Computed values

Formula & Symmetry & Functional & E_form [eV per atom] \\
\hline
ReS₆Se₂W₃ & P3m1 & PBE+D3(BJ) & -0.7 \\